DFT-PBEsol gives a (100)-oriented surface of Y₂Sc₂Ge₂N (No. 139) (10.6-Å-thick slab) a density of states within about 0.2 eV of the Fermi level of 0.657 states/eV per atom. DFT (LDA) predicts that WCoGe (P-62m) has a density of states within about 0.2 eV of the Fermi level of 1.282 states/eV per atom, a spin polarisation near the Fermi level of -13.39 % and a largest spin moment on one atom of 0.411 μB.